When yttrium-doped wurtzite Al₀.₇₅Sc₀.₂₅N (8.33% of cation sites) ((0001) film at -2% biaxial strain, one quasi-random Al32Sc12Y4N48 cell, uniform polarization reversal through the layered hexagonal structure) is calculated with r2SCAN+rVV10 (remark: this method missed its lab check; real films switch at far lower fields), the intrinsic coercive field for forward switching, from the steepest slope of the energy path is 34.1 MV/cm and the Ec,int from the path's maximum slope, backward direction is 32.7 MV/cm.

When a Mn interstitial (Mnᵢ) in alpha-germanium (net spin 5 μB at charge +2 and 4 μB at charge +1) is calculated with r2SCAN (remark: from an extrapolated curve; such values missed their lab check), the reorganization energy in charge state +1, from the optimized geometry of charge state +2 is 0.06 eV and the SHR in charge state +1, from the geometry of charge state +2 is 4.4.

We ran r2SCAN+rVV10 on boron-doped wurtzite AlN (2.08% of cation sites) (stress-free, one quasi-random Al47BN48 cell, uniform polarization reversal through the layered hexagonal structure) (remark: this method missed its lab check; real films switch at far lower fields) and found that its intrinsic coercive field for forward switching, from the steepest slope of the energy path is 32.6 MV/cm and its Ec,int from the path's maximum slope, backward direction is 32.8 MV/cm.

When a Si atom (bonded to 1 H at 1.77 Å and 4 C at 1.90 to 1.94 Å; bonded to the added H; 6.5 Å into the 4H-SiC from the interface at the C face (000-1) of 4H-SiC) at interstitial H (charge -1; 7.1 Å into the 4H-SiC from the interface at the C face (000-1) of 4H-SiC) in a stack of nitrided SiO₂ layer on the basal faces of 4H-SiC is calculated with HSE06 ΔSCF (remark: atoms' shifts narrowly missed their lab check; one small model of the interface; the frozen core made Si's shifts 12% too large in test molecules), the Si 2p core-level shift (CLS) referenced to the same atom in the defect-free cell is -0.55 eV.

We ran r2SCAN+rVV10 on Sc/h-BN free-standing monolayer with a pentagon-heptagon grain boundary, tilt angle 21.8°, homoelemental B-B bonds (one Sc atom) (at the transition state for passing through) and found that its energy cost of deforming the sheet is 7.66 eV.

We ran r2SCAN+rVV10//rev-vdW-DF2 on the reaction SiF3CH3* → CH3* + SiF3* on Mo(110) (remark: the same calculation in rev-vdW-DF2 missed its lab check; the saddle is mainly another motion than the bond's breaking) and found that its ETS − EIS, with the adsorbed reactant as initial state is 0.33 eV and its apparent activation barrier, referenced to the gas-phase reactant is -0.12 eV.

We ran PBE0-D3(BJ) on the gas-phase reaction SnH3(NHtBu) → SnH3 + NHtBu (remark: not checked against measurements) and found that its bond dissociation energy at 298 K (as an enthalpy) is 270.3 kJ mol⁻¹ and its ΔrS(298 K, 1 bar) is 170 J/(mol K).

We ran LAK on r2SCAN geometries on a Ga atom (bonded to 4 O at 1.84 to 1.88 Å) in amorphous In-Ga-Zn-O (In:Ga:Zn = 5:1:6) (defect-free, quenched sample 4) (remark: such values missed their lab check; a learned potential made the glass) and found that its quadrupole interaction constant C_Q of the ⁷¹Ga nucleus is -12.4 MHz.

When Sc-doped tetragonal (P42/nmc) ZrO₂ with Sc on 6.25% of cation sites and compensating vacancies on 1.56% of O sites (clamped to the polar phase's (001) plane at +1% biaxial strain, in its own lowest orientation, one quasi-random Zr30Sc2O63 cell) is calculated with r2SCAN+rVV10 (remark: this method missed its lab check), the energy above the polar Pca2_1 film is 24.2 meV per formula unit.

When interstitially dissolved oxygen at the asymmetric 77° boundary between (9 5̄ 4̄ 3̄) and (3̄ 8 5̄ 7̄) facing planes in hcp ruthenium (site ranked 2 of 116 from the most stable by a learned potential, 1.09 solute atoms per nm²) is calculated with PBEsol (remark: not checked against measurements), the segregation energy E_seg, referenced to the lowest-energy site in bulk Ru (negative means segregation is favorable) is -2.43 eV.

We ran PBEsol on Pca2₁ ZrO₂ with 6.25% La on cation sites, compensated by vacancies on 1.56% of O sites (stress-free, one quasi-random Zr30La2O63 cell, uniform polarization reversal through the tetragonal structure) (remark: not checked against measurements) and found that its ferroelectric switching barrier is 43.0 meV per formula unit, its energy difference between the reversed and initial states at fixed dopant positions is 35.6 meV per formula unit and its ½ΔP on switching, c-axis component is 46.2 μC cm⁻².

We ran optB88-vdW//rev-vdW-DF2 on the reaction Ti(C6H6)* → Ti(cyclo[CCHCHCHCHCH])* + H* on N/Ti-terminated TiN(100) (remark: this method puts whole depositions too far uphill) and found that its surface reaction energy ΔE, each adsorbate in its own cell is 1.01 eV.

When the reactant complex of the gas-phase oxidative addition Rh(Me-amd)(CO) + H2O → RhH(Me-amd)(OH)(CO) (singlet; Me-amd: N,N'-dimethylacetamidinate) is calculated with ωB97X-D3(BJ), the molar entropy at 298 K and 1 bar referenced to the isolated reactants is -136.4 J/(mol K) and the total Hirshfeld charge of the reactant 1 fragment is -0.19 e.

When the reaction Mg (adatom) + In (top layer) → Mg (top layer) + In (adatom) (an adatom's exchange into the top layer) on clean InN(10-10) (1.61 nm² cell) is calculated with rev-vdW-DF2//r2SCAN+rVV10 (remark: not checked against measurements), the activation energy is 0.83 eV and the activation energy of the reverse reaction starting from an intermediate is 1.71 eV.

When Ni(tmeda)(C2H4)Cl adsorbed on Al/Ni-terminated NiAl(110) (tmeda: tetramethylethylenediamine) is calculated with rev-vdW-DF2 (remark: a bond is so stretched that an adsorbate may be little more than its pieces; some starts fell apart, so it may be short-lived), the net charge of the adsorbed species by Bader analysis is -0.97 e, the adsorbate-induced work function change, one adsorbate per 1.64 nm² is -1.13 eV and the upper end of the adsorbate's harmonic vibrational spectrum is 3109 cm^-1.

When the band of the up-and-down vibration of H bonded to three W (mixed with the in-plane vibration of H bonded to three W; 2 modes per cell) at the reacting site after the step H2 → H* + H* (H2 dissociates at a bond to H) on W(110) with no preadsorbed species (1.1 nm² cell) is calculated with r2SCAN+rVV10 (remark: the product may have lower forms), the contrib. of named motion to band is 60 %.

We ran r2SCAN+rVV10 on InGaZnO₄ (amorphous, OH-terminated, rearranged) with Cl substituted for OH at an areal density of 3.4 nm⁻² (1.16 nm² cell) (remark: a rebuilt layer, which a real surface needn't reach; one patch of a glass that a learned potential made) and found that its shift of the vacuum level from the unmodified surface, relative to the potential deep in the slab is 0.76 eV.

When an O atom (bonded to 2 In and 1 Ga; 3.00 Å from the defect) at interstitial H (charge -1; as H on metal; nearest metals Zn at 1.8 Å, In at 1.8 Å, Ga at 2.6 Å, Zn at 2.9 Å and Zn at 3.0 Å) in amorphous In-Ga-Zn-O (In:Ga:Zn = 1:3:2) is calculated with r2SCAN (remark: such values missed their lab check; a learned potential made the glass; usually not the lowest form at this charge), the ¹⁷O quadrupole coupling C_Q (eQV_zz/h) is 4.83 MHz and the η (EFG) is 0.43.

When a surface O atom (bonded to Si, and to Hf of the adsorbate; 0.3 Å below the adsorbate-free surface's top heavy atom) beside the adsorbed product of the step O-Hf(OMe)3* → O-HfH(OMe)2* + H2C=O (earlier: Hf(OMe)4 monomer binds at O-H and loses OMe as MeOH) on hydroxylated α-cristobalite SiO₂(101) (single silanols, 4.9 OH/nm²) (coverage 0.61 per nm²) is calculated with r2SCAN+rVV10 (remark: the product may have lower forms), the O–Si bond length is 1.61 angstrom and the interatomic distance of the O-Hf bond (substrate to adsorbate) is 1.94 angstrom.

We ran HSE06-D3(BJ)//r2SCAN+rVV10 on the etch step (*Ge)2SiCl2 + Cl(g) → (*Ge)SiCl3 + *Ge• (Cl• breaking the Si-Ge back bond, from the Si side; once the site has reacted with 1 Cl2; Ge in place of two of the site's Si neighbours) on Cl-terminated Si(100)-(2×1), one Cl per dimer atom (1.18 nm² cell) (remark: not checked against measurements; includes the strain of a crowded layer; the path was followed in a higher electronic state; without the halogen atom's spin-orbit coupling) and found that its E(product) − E(separated reactants) is -2.66 eV.

When iPrOH adsorbed on hydroxylated hexagonal La2O3(0001), with 10.0 OH per nm² (coverage 0.83 per nm², intact) is calculated with rev-vdW-DF2//r2SCAN+rVV10 (remark: not checked against measurements; one of several forms of this termination; the surface is metastable, as it has a lower form), the adsorbate binding energy Eb (more negative = stronger binding) is -1.05 eV.

We ran r2SCAN+rVV10//rev-vdW-DF2 on the reaction SiClF* → SiCl* + F* on Ru/Si-terminated CsCl-type RuSi(110) (remark: not checked against measurements) and found that its surface reaction energy ΔE, each adsorbate in its own cell is 0.76 eV.

When the gas-phase reaction InMe2(vinyl) → InMe2 + vinyl is calculated with ωB97M-V//PBE0-D3(BJ) (remark: not checked against measurements), the bond dissociation energy at 298 K (as an enthalpy) is 304.0 kJ mol⁻¹, the ΔGr at 298 K and 1 bar is 253 kJ mol⁻¹, the ΔGr at 500 K and 1 bar is 218 kJ mol⁻¹ and the ΔGr at 700 K and 1 bar is 182 kJ mol⁻¹.

When an O atom (neighbours Ga at 1.85 Å (which has 4 O), Ga at 1.99 Å (5 O), In at 2.24 Å (6 O), In at 2.47 Å (6 O); 2.54 Å from the defect) at an O vacancy (charge +2; the missing O was bonded to 1 In and 2 Ga; nearest metals Ga at 2.1 Å, In at 2.4 Å, Ga at 2.5 Å, Ga at 3.2 Å and Ga at 3.4 Å) in amorphous In-Ga-Zn-O (In:Ga:Zn = 1:2:1) is calculated with LAK with a full core hole on r2SCAN geometries (remark: such values missed their lab check; a learned potential made the glass), the O K-edge absorption onset shift relative to the same atom without the defect is -0.04 eV and the shift of the intensity-weighted mean energy of the O K-edge absorption vs. the same atom with the defect absent is 0.03 eV.